PBE run on ordered Hf₀.₅Ti₀.₅S₂, 2D sheet, strained +3% along both in-plane axes finished: theoretical band gap E_g = 0.7 eV
LDA run on Br4 Pb1 in P-43m, no. 215 finished: atomic volume = 31 A^3/atom